tetragonal bismuth sodium titanate (space group P4mm) by DFT (PBE) → average volume per atom 13.3 Å^3/atom